First-principles data

PBEsol ΔSCF on r2SCAN+rVV10 geometries run on surface of dried amorphous SiO2, with exposed Si atoms under strain and 1.4 free OH per square nanometre, C atom (bonded to O and 2 C) of intact adsorbed acetone, surface coverage 0.69 nm⁻² (remark: its lab check passed, but had no case like this; one small patch, and a learned potential made the glass; the surface is metastable, as it has a lower form; at best metastable, as a reacted form is lower; less sure, as electrons probably drifted into a level that the hole pulls down) finished: core-level C 1s binding energy (from the vacuum level of the adsorbate-free surface, calibrated to one measured line) = 294.52 eV